DFT results

RbNaBeF4 [P3m1] was studied in HSE, where its calculated least direct gap equals 8.71 eV.
YZnAsO [P4/nmm] was studied in r²SCAN+rVV10, where its net moment equals 0.00 μB/atom.
Ba3CoFe2O9 [R-3m] was studied in r²SCAN, where its largest atomic moment equals 2.92 μB, its magnetisation equals 0.43 T, its size of the spin polarisation at Fermi level equals 100 % and its lead of parallel spins over the best other order equals 46.5 meV per magnetic atom.
Within r²SCAN+rVV10, Cs2RbBiCl6 [Fm-3m] is found to have a volume of 37.5 Å³/atom.